Formula & Space group & System & Functional & Remark & Result \\
\hline
AuAl₂ & Fm3̄m & jump of one matrix gold atom into an adjacent vacant gold site, jump vector (0, 0.5, 0.5) in fractional coordinates, jump length 4.25 Å & PBEsol & not checked against measurements & saddle-point energy relative to the initial state 2.80 eV \\
Rh & Fm3̄m & migration of a substitutional Sb impurity atom into a neighboring V_Rh, jump vector (0, 0.5, 0.5) in fractional coordinates, jump length 2.69 Å & PBEsol & not checked against measurements & saddle-point energy relative to the initial state 0.87 eV \\
AuAl & P2₁/m & jump of one matrix gold atom into an adjacent vacant gold site, Au(2e, NN Al at 2.61 Å) → equivalent site, 3.43 Å hop, fractional displacement (0, -1, 0), cell angle β = 92° & RPBE & not checked against measurements; may depend on the cell's size & saddle-point energy relative to the initial state 1.23 eV \\
RhSi & Pnma & jump of one matrix silicon atom into an adjacent vacant silicon site, jump vector (-0.5, 0, -0.39) in fractional coordinates, jump length 3.71 Å & RPBE & not checked against measurements & saddle-point energy relative to the initial state 2.55 eV \\
Ru & P6₃/mmc & migration of a substitutional Co impurity atom into a neighboring V_Ru, jump vector (1, 1, 0) in fractional coordinates, jump length 2.7 Å & r2SCAN & not checked against measurements & saddle-point energy relative to the initial state 1.38 eV \\
Al₂Lu & Fd3̄m & jump of one matrix lutetium atom into an adjacent vacant lutetium site, jump vector (0.25, 0.25, 0.25) in fractional coordinates, jump length 3.34 Å & RPBE & not checked against measurements & saddle-point energy relative to the initial state 0.79 eV \\
Mo & Im-3m & jump of one solute V atom into a neighboring Mo vacancy, 2.73 Å jump with fractional vector 0.5, 0.5, 0.5 & PBEsol & not checked against measurements & saddle-point energy relative to the initial state 1.27 eV \\
Ta & Im3̄m & migration of a substitutional Fe impurity atom into a neighboring V_Ta, jump vector (0.5, 0.5, 0.5) in fractional coordinates, jump length 2.86 Å & RPBE & not checked against measurements & saddle-point energy relative to the initial state 0.77 eV \\
Al2Ti & Cmmm & jump of one host Ti atom into a neighboring Ti vacancy, 3.78 Å jump with fractional vector 0, -0.31, 0, with the a axis shorter than b & PBEsol & not checked against measurements; may depend on the cell's size; another atom leaves its site on the way & saddle-point energy relative to the initial state 6.38 eV \\
CaSi & Cmcm & jump of one matrix silicon atom into an adjacent vacant silicon site, jump vector (0, -0.14, -0.5) in fractional coordinates, jump length 2.44 Å & RPBE & not checked against measurements & saddle-point energy relative to the initial state 0.59 eV \\
Al & Fm3̄m & migration of a substitutional Nb impurity atom into a neighboring V_Al, jump vector (0, 0.5, 0.5) in fractional coordinates, jump length 2.83 Å & RPBE & not checked against measurements & saddle-point energy relative to the initial state 1.54 eV \\
WSi₂ & I4/mmm & jump of one matrix silicon atom into an adjacent vacant silicon site, jump vector (-0.5, -0.5, -0.17) in fractional coordinates, jump length 2.63 Å & PBEsol & not checked against measurements & saddle-point energy relative to the initial state 0.67 eV \\
Al₃V & I4/mmm & jump of one matrix aluminum atom into an adjacent vacant aluminum site, initial site Al 2b, final site Al 4d, hop distance 2.78 Å, jump vector [-0.5, 0, -0.25] in crystal coordinates, Strukturbericht D0_22 & RPBE & not checked against measurements & saddle-point energy relative to the initial state 0.84 eV; reverse migration barrier 1.08 eV \\
Nb & Im3̄m & migration of a substitutional Fe impurity atom into a neighboring V_Nb, jump vector (0.5, 0.5, 0.5) in fractional coordinates, jump length 2.86 Å & RPBE & not checked against measurements & saddle-point energy relative to the initial state 0.87 eV \\
Al₃Zr & I4/mmm & jump of one matrix aluminum atom into an adjacent vacant aluminum site, tI16 Al3Zr-type cell, Al on 4d to an equivalent Al position, separation 2.83 Å, jump vector (-0.5, -0.5, 0) in units of the lattice vectors & PBEsol & not checked against measurements & saddle-point energy relative to the initial state 0.59 eV \\
CoSi₂ & Fm3̄m & jump of one matrix cobalt atom into an adjacent vacant cobalt site, jump vector (0, 0.5, 0.5) in fractional coordinates, jump length 3.76 Å & RPBE & not checked against measurements; the jump passes through an intermediate minimum & saddle-point energy relative to the initial state 2.44 eV \\
Ni₅Al₃ & Cmmm & jump of one matrix aluminum atom into an adjacent vacant aluminum site, Al(4j) → equivalent Al site, jump distance 3.31 Å, fractional displacement (0.5, 0.06, 0), cell with a < b & r2SCAN & not checked against measurements & saddle-point energy relative to the initial state 2.79 eV \\
PtSi & Pnma & jump of one matrix silicon atom into an adjacent vacant silicon site, jump vector (0.14, -0.5, -0.5) in fractional coordinates, jump length 3.56 Å & PBEsol & not checked against measurements; the crystal distorts easily, so it may depend on the cell & saddle-point energy relative to the initial state 1.54 eV \\
HfSi2 & Cmcm & jump of one host Si atom into a neighboring Si vacancy, 3.41 Å jump with fractional vector -0.5, 0.2, 0, from the 4c Si site whose nearest neighbor is Si at 2.58 Å to the 4c Si site whose nearest neighbor is Si at 2.39 Å & RPBE & not checked against measurements & saddle-point energy relative to the initial state 1.63 eV; reverse migration barrier 1.00 eV \\
W & Im3̄m & migration of a substitutional Ge impurity atom into a neighboring V_W, jump vector (0.5, 0.5, 0.5) in fractional coordinates, jump length 2.74 Å & RPBE & not checked against measurements & saddle-point energy relative to the initial state 0.10 eV \\
Zr₂Si & I4/mcm & jump of one matrix zirconium atom into an adjacent vacant zirconium site, jump vector (0.18, -0.5, 0) in fractional coordinates, jump length 3.53 Å & PBEsol & not checked against measurements; not relaxed in its magnetic state & saddle-point energy relative to the initial state 2.94 eV \\
Au & Fm-3m & jump of one solute In atom into a neighboring Au vacancy, 2.92 Å jump with fractional vector 0, 0.5, 0.5 & r2SCAN & not checked against measurements & saddle-point energy relative to the initial state 0.36 eV \\
Ir & Fm3̄m & migration of a substitutional Pd impurity atom into a neighboring V_Ir, jump vector (0, 0.5, 0.5) in fractional coordinates, jump length 2.72 Å & r2SCAN & not checked against measurements & saddle-point energy relative to the initial state 1.57 eV \\
Ag & Fm-3m & jump of one solute Hf atom into a neighboring Ag vacancy, 2.9 Å jump with fractional vector 0, 0.5, 0.5 & RPBE & not checked against measurements & saddle-point energy relative to the initial state 0.66 eV \\